Relaxed structures from a DFT study of TiCpCl3 adsorbed on Al-terminated Al3Ti(110) precovered with 17.9 Ti per nm²

They can include metastable forms and reference structures, such as a clean host or a free molecule. Learned potentials proposed many of the starting structures, and made any amorphous part.

A slab (Al66C5Cl3H5Ti44), relaxed in rev-vdW-DF2 with the first 48 atoms held:
123
Lattice="10.842 0 0 -2.7105 12.9145 0 0 0 30" pbc="T T F"
Al 1.355 2.152 6
Al 4.066 2.152 6
Al 6.776 2.152 6
Al 9.487 2.152 6
Al -1.355 6.457 6
Al 1.355 6.457 6
Al 4.066 6.457 6
Al 6.776 6.457 6
Al -1.355 10.762 6
Al 1.355 10.762 6
Al 4.066 10.762 6
Al 6.776 10.762 6
Al 0 0 7.355
Ti 2.711 0 7.355
Al 5.421 0 7.355
Ti 8.132 0 7.355
Ti 0 4.305 7.355
Al 2.71 4.305 7.355
Ti 5.421 4.305 7.355
Al 8.132 4.305 7.355
Al 0 8.61 7.355
Ti 2.711 8.61 7.355
Al 5.421 8.61 7.355
Ti 8.131 8.61 7.355
Al 1.355 2.152 8.71
Al 4.066 2.152 8.71
Al 6.776 2.152 8.71
Al 9.487 2.152 8.71
Al -1.355 6.457 8.71
Al 1.355 6.457 8.71
Al 4.066 6.457 8.71
Al 6.776 6.457 8.71
Al -1.355 10.762 8.71
Al 1.355 10.762 8.71
Al 4.066 10.762 8.71
Al 6.776 10.762 8.71
Ti 0 0 10.066
Al 2.711 0 10.066
Ti 5.421 0 10.066
Al 8.132 0 10.066
Al 0 4.305 10.066
Ti 2.71 4.305 10.066
Al 5.421 4.305 10.066
Ti 8.132 4.305 10.066
Ti 0 8.61 10.066
Al 2.711 8.61 10.066
Ti 5.421 8.61 10.066
Al 8.131 8.61 10.066
Al 1.354 2.153 11.44
Al 4.064 2.153 11.424
Al 6.782 2.159 11.424
Al 9.488 2.154 11.445
Al -1.351 6.456 11.417
Al 1.353 6.45 11.445
Al 4.061 6.457 11.41
Al 6.78 6.461 11.401
Al -1.355 10.763 11.428
Al 1.356 10.763 11.425
Al 4.068 10.76 11.447
Al 6.775 10.763 11.428
Ti 2.708 0.004 12.739
Al 5.424 0.007 12.748
Ti 5.422 4.317 12.71
Al 8.138 4.304 12.748
Ti 2.712 8.606 12.741
Ti 8.132 8.606 12.742
Ti 8.123 0.006 12.772
Al 10.838 0.011 12.752
Ti 0.004 4.292 12.811
Al 2.709 4.295 12.791
Al 0.006 8.599 12.763
Al 5.419 8.616 12.764
Al 6.793 6.449 14.114
Al 4.039 6.46 14.143
Al 1.366 2.122 14.245
Al 4.064 2.172 14.175
Al 6.777 2.225 14.203
Al -1.316 6.457 14.157
Al 6.777 10.739 14.192
Al -1.359 10.761 14.18
Al 1.367 10.764 14.18
Al 9.489 2.162 14.271
Al 1.344 6.439 14.261
Al 4.081 10.725 14.294
Ti 5.491 0.038 15.456
Ti 5.374 4.418 15.478
Ti 8.218 4.407 15.474
Ti 5.45 8.488 15.519
Ti 8.159 8.468 15.542
Ti 0.004 8.63 15.512
Ti 2.726 8.572 15.543
Ti 8.115 12.888 15.474
Ti 8.108 0.035 15.6
Ti 2.65 4.278 15.569
Ti 0.096 12.9 15.569
Ti 0.051 4.231 15.723
Ti 4.245 2.068 16.899
Ti 6.793 6.359 16.865
Ti 3.98 6.455 16.893
Ti -1.232 6.569 16.913
Ti -1.333 10.896 16.926
Ti 1.612 10.915 16.933
Ti 6.712 10.882 16.947
Ti 6.85 2.634 16.985
Ti 1.346 6.832 17.029
Ti 1.317 1.791 17.071
Ti 9.471 1.836 17.127
Ti 4.181 10.32 17.176
Ti 6.577 0.019 17.857
Cl 8.167 10.896 18.954
Cl 0.076 1.336 19.171
Cl 7.797 1.967 19.157
Ti 6.1 12.428 19.212
H 3.889 9.991 19.371
C 4.538 10.763 19.834
H 3.103 12.5 20.003
C 4.107 12.088 20.212
H 6.285 9.561 20.515
C 5.698 10.472 20.603
C 5.022 12.578 21.213
C 5.997 11.574 21.439
H 7.662 0.618 21.727
H 6.838 11.638 22.126

A slab (Al66C5Cl3H5Ti44), relaxed in rev-vdW-DF2 with the first 48 atoms held:
123
Lattice="10.842 0 0 -2.7105 12.9145 0 0 0 30" pbc="T T F"
Al 1.355 2.152 6
Al 4.066 2.152 6
Al 6.776 2.152 6
Al 9.487 2.152 6
Al -1.355 6.457 6
Al 1.355 6.457 6
Al 4.066 6.457 6
Al 6.776 6.457 6
Al -1.355 10.762 6
Al 1.355 10.762 6
Al 4.066 10.762 6
Al 6.776 10.762 6
Al 0 0 7.355
Ti 2.711 0 7.355
Al 5.421 0 7.355
Ti 8.132 0 7.355
Ti 0 4.305 7.355
Al 2.71 4.305 7.355
Ti 5.421 4.305 7.355
Al 8.132 4.305 7.355
Al 0 8.61 7.355
Ti 2.711 8.61 7.355
Al 5.421 8.61 7.355
Ti 8.131 8.61 7.355
Al 1.355 2.152 8.71
Al 4.066 2.152 8.71
Al 6.776 2.152 8.71
Al 9.487 2.152 8.71
Al -1.355 6.457 8.71
Al 1.355 6.457 8.71
Al 4.066 6.457 8.71
Al 6.776 6.457 8.71
Al -1.355 10.762 8.71
Al 1.355 10.762 8.71
Al 4.066 10.762 8.71
Al 6.776 10.762 8.71
Ti 0 0 10.066
Al 2.711 0 10.066
Ti 5.421 0 10.066
Al 8.132 0 10.066
Al 0 4.305 10.066
Ti 2.71 4.305 10.066
Al 5.421 4.305 10.066
Ti 8.132 4.305 10.066
Ti 0 8.61 10.066
Al 2.711 8.61 10.066
Ti 5.421 8.61 10.066
Al 8.131 8.61 10.066
Al 4.061 2.151 11.409
Al 6.777 2.155 11.367
Al 9.493 2.164 11.398
Al 1.348 6.454 11.449
Al 4.061 6.457 11.437
Al -1.351 10.759 11.418
Al 1.357 10.756 11.44
Al 4.073 10.758 11.441
Al 6.786 10.755 11.401
Al 1.357 2.165 11.45
Al 6.776 6.467 11.482
Al 9.482 6.459 11.478
Al 0.016 0.024 12.72
Ti 8.146 0.009 12.674
Ti 5.412 4.29 12.75
Al 8.119 4.316 12.728
Al 2.719 12.893 12.746
Ti -0.017 4.314 12.835
Al 2.694 4.311 12.778
Al 0.011 8.598 12.772
Ti 2.73 8.629 12.754
Al 5.435 8.607 12.786
Ti 8.141 8.625 12.778
Ti 0.013 12.901 12.77
Al 6.731 2.131 14.028
Al 3.96 2.141 14.12
Al 9.525 2.145 14.107
Al 6.792 10.809 14.102
Al 4.071 6.42 14.195
Al -1.302 10.794 14.17
Al 1.322 2.177 14.282
Al 1.333 6.431 14.25
Al 9.443 6.405 14.348
Al 1.413 10.773 14.264
Al 4.102 10.837 14.276
Al 6.751 6.393 14.371
Ti 8.041 0.181 15.394
Ti 8.123 4.05 15.374
Ti 8.121 12.864 15.412
Ti 5.291 0.158 15.463
Ti 5.391 3.971 15.517
Ti 2.666 4.327 15.507
Ti 2.849 8.561 15.491
Ti 0.065 8.658 15.493
Ti 5.564 8.696 15.548
Ti -0.021 12.889 15.629
Ti 8.181 8.884 15.651
Ti -0.081 4.34 15.918
Ti 6.721 2.068 16.845
Ti 5.008 6.458 16.84
Ti 9.545 1.849 16.857
Ti 3.885 2.244 16.903
Ti 8.037 6.276 16.874
Ti 6.382 11.028 16.858
Ti 1.232 1.747 17.001
Ti 1.641 6.743 16.965
Ti 3.842 11.472 17.038
Ti 1.42 10.359 17.099
Ti -1.502 10.822 17.118
Ti 4.195 8.815 17.839
Ti -0.867 8.251 17.85
Cl -0.487 5.797 18.06
Ti 7.124 8.637 18.093
H 6.524 5.269 18.55
C 6.423 6.366 18.703
C 5.011 6.927 18.975
Cl 7.585 10.959 18.975
Cl 0.024 10.13 19.143
H 4.319 6.239 19.501
C 7.337 6.985 19.688
C 5.364 8.225 19.671
H 8.261 6.532 20.045
H 4.601 8.806 20.221
C 6.685 8.092 20.259
H 7.106 8.759 21.01

A slab (Al66C5Cl3H5Ti44), relaxed in rev-vdW-DF2 with the first 48 atoms held:
123
Lattice="10.842 0 0 -2.7105 12.9145 0 0 0 30" pbc="T T F"
Al 1.355 2.152 6
Al 4.066 2.152 6
Al 6.776 2.152 6
Al 9.487 2.152 6
Al -1.355 6.457 6
Al 1.355 6.457 6
Al 4.066 6.457 6
Al 6.776 6.457 6
Al -1.355 10.762 6
Al 1.355 10.762 6
Al 4.066 10.762 6
Al 6.776 10.762 6
Al 0 0 7.355
Ti 2.711 0 7.355
Al 5.421 0 7.355
Ti 8.132 0 7.355
Ti 0 4.305 7.355
Al 2.71 4.305 7.355
Ti 5.421 4.305 7.355
Al 8.132 4.305 7.355
Al 0 8.61 7.355
Ti 2.711 8.61 7.355
Al 5.421 8.61 7.355
Ti 8.131 8.61 7.355
Al 1.355 2.152 8.71
Al 4.066 2.152 8.71
Al 6.776 2.152 8.71
Al 9.487 2.152 8.71
Al -1.355 6.457 8.71
Al 1.355 6.457 8.71
Al 4.066 6.457 8.71
Al 6.776 6.457 8.71
Al -1.355 10.762 8.71
Al 1.355 10.762 8.71
Al 4.066 10.762 8.71
Al 6.776 10.762 8.71
Ti 0 0 10.066
Al 2.711 0 10.066
Ti 5.421 0 10.066
Al 8.132 0 10.066
Al 0 4.305 10.066
Ti 2.71 4.305 10.066
Al 5.421 4.305 10.066
Ti 8.132 4.305 10.066
Ti 0 8.61 10.066
Al 2.711 8.61 10.066
Ti 5.421 8.61 10.066
Al 8.131 8.61 10.066
Al 1.365 2.155 11.428
Al 6.775 2.159 11.376
Al 9.488 2.156 11.42
Al -1.353 6.459 11.449
Al 1.353 6.458 11.42
Al 4.067 6.456 11.419
Al 6.777 6.464 11.435
Al -1.355 10.761 11.421
Al 1.351 10.752 11.441
Al 4.065 10.751 11.42
Al 6.776 10.761 11.412
Al 4.074 2.159 11.48
Ti 2.728 0.002 12.744
Ti -0.001 4.287 12.747
Al 5.416 8.608 12.737
Al 2.708 12.888 12.742
Ti 5.422 12.906 12.71
Al 0.007 0.006 12.761
Al 2.717 4.306 12.79
Ti 5.425 4.335 12.785
Al 8.133 4.328 12.754
Al -0.009 8.611 12.794
Ti 2.703 8.604 12.761
Ti 8.134 8.617 12.772
Al 6.754 2.138 14.007
Al 1.302 6.427 14.138
Al 1.368 2.15 14.173
Al 9.467 2.137 14.184
Al 4.03 6.487 14.171
Al 6.806 6.513 14.231
Al 4.048 10.707 14.187
Al -1.364 10.778 14.155
Al 6.751 10.776 14.153
Al 9.487 6.428 14.272
Al 1.349 10.725 14.281
Al 4.084 2.206 14.464
Ti 8.06 0.037 15.486
Ti 10.778 -0.001 15.528
Ti 8.004 4.218 15.478
Ti 2.665 4.448 15.535
Ti 5.364 8.627 15.451
Ti -0.011 12.853 15.498
Ti 2.722 12.875 15.454
Ti -0.046 4.154 15.605
Ti 2.576 8.447 15.596
Ti -0.089 8.645 15.572
Ti 8.106 8.793 15.593
Ti 5.401 4.582 15.684
Ti 6.585 2.218 16.712
Ti 1.078 6.396 16.843
Ti 1.41 2.034 16.887
Ti 6.529 10.84 16.901
Ti -1.363 10.909 16.919
Ti 9.329 2.051 16.989
Ti 9.262 6.075 16.987
Ti 3.976 10.254 17.013
Ti 4.079 6.35 17.094
Ti 6.738 6.886 17.062
Ti 1.504 11.253 17.146
Ti 4.167 1.6 17.302
Ti 3.961 12.821 17.85
Ti 5.932 4.423 18.371
H 2.869 5.133 18.414
Cl 7.696 2.222 18.957
C 3.788 4.879 18.997
Cl 7.966 5.928 19.066
H 3.42 2.659 19.19
Cl 1.818 12.806 19.163
C 4.08 3.521 19.395
C 4.61 5.756 19.782
H 4.556 6.845 19.817
C 5.048 3.586 20.439
C 5.4 4.935 20.645
H 5.49 2.731 20.944
H 6.161 5.292 21.334

A slab (Al66Ti43), relaxed in rev-vdW-DF2 with the first 48 atoms held:
109
Lattice="10.842 0 0 -2.7105 12.9145 0 0 0 30" pbc="T T F"
Al 1.355 2.152 6
Al 4.066 2.152 6
Al 6.776 2.152 6
Al 9.487 2.152 6
Al -1.355 6.457 6
Al 1.355 6.457 6
Al 4.066 6.457 6
Al 6.776 6.457 6
Al -1.355 10.762 6
Al 1.355 10.762 6
Al 4.066 10.762 6
Al 6.776 10.762 6
Al 0 0 7.355
Ti 2.711 0 7.355
Al 5.421 0 7.355
Ti 8.132 0 7.355
Ti 0 4.305 7.355
Al 2.71 4.305 7.355
Ti 5.421 4.305 7.355
Al 8.132 4.305 7.355
Al 0 8.61 7.355
Ti 2.711 8.61 7.355
Al 5.421 8.61 7.355
Ti 8.131 8.61 7.355
Al 1.355 2.152 8.71
Al 4.066 2.152 8.71
Al 6.776 2.152 8.71
Al 9.487 2.152 8.71
Al -1.355 6.457 8.71
Al 1.355 6.457 8.71
Al 4.066 6.457 8.71
Al 6.776 6.457 8.71
Al -1.355 10.762 8.71
Al 1.355 10.762 8.71
Al 4.066 10.762 8.71
Al 6.776 10.762 8.71
Ti 0 0 10.066
Al 2.711 0 10.066
Ti 5.421 0 10.066
Al 8.132 0 10.066
Al 0 4.305 10.066
Ti 2.71 4.305 10.066
Al 5.421 4.305 10.066
Ti 8.132 4.305 10.066
Ti 0 8.61 10.066
Al 2.711 8.61 10.066
Ti 5.421 8.61 10.066
Al 8.131 8.61 10.066
Al 1.353 2.154 11.429
Al 4.064 2.155 11.435
Al 6.781 2.163 11.428
Al 9.488 2.157 11.428
Al -1.355 6.46 11.441
Al 1.35 6.452 11.445
Al 4.062 6.451 11.411
Al 6.78 6.457 11.412
Al -1.356 10.763 11.426
Al 1.355 10.761 11.416
Al 4.071 10.754 11.426
Al 6.777 10.76 11.444
Ti 2.715 -0.001 12.736
Al 5.426 0.01 12.736
Ti 5.418 4.308 12.735
Ti 2.71 8.603 12.723
Ti 5.409 12.911 12.748
Al 10.837 0.002 12.757
Ti -0.001 4.307 12.815
Al 2.704 4.294 12.781
Al 8.135 4.309 12.754
Al 0 8.6 12.768
Al 5.42 8.594 12.762
Ti 8.127 8.62 12.766
Al 4.043 6.439 14.139
Al 6.806 6.442 14.139
Al 1.377 2.134 14.185
Al 4.061 2.158 14.221
Al 6.761 2.219 14.215
Al 9.488 2.158 14.185
Al -1.338 6.48 14.232
Al 4.077 10.711 14.201
Al -1.367 10.784 14.172
Al 1.372 10.764 14.152
Al 1.326 6.444 14.262
Al 6.777 10.752 14.263
Ti 2.782 12.902 15.422
Ti 8.107 0.02 15.516
Ti 0.001 0.053 15.509
Ti 2.651 4.292 15.528
Ti 8.227 4.304 15.483
Ti 5.468 8.46 15.508
Ti 2.737 8.58 15.513
Ti -0.009 8.715 15.519
Ti 5.411 4.424 15.554
Ti 8.127 8.581 15.633
Ti 0.071 12.836 15.577
Ti 0.029 4.091 15.767
Ti 1.467 2.02 16.937
Ti 6.888 6.357 16.88
Ti 3.968 6.464 16.885
Ti -1.443 10.84 16.922
Ti 1.662 10.91 16.924
Ti 4.312 1.87 16.952
Ti 9.342 1.897 16.984
Ti 6.807 2.639 17.038
Ti -1.223 6.734 16.988
Ti 1.305 6.846 17.021
Ti 4.213 10.266 17.031
Ti 6.718 11.159 17.035
Ti 3.962 12.889 17.769
